Computed values

formula, symmetry, method, remark, electron band mass [m₀]
tetragonal CrCs2F5, P4/mmm, DFT (PBEsol), doubtful, 1.41
rhombohedral Ge8S3SeTe4, R-3m, r2SCAN meta-GGA, doubtful: the gap is so narrow that the bands may be inverted, 0.04
orthorhombic ZnCd3Se2Te2, Amm2, r2SCAN+rVV10, -, 0.10
Au2CdSiTe4, I-4, mBJ, -, 0.05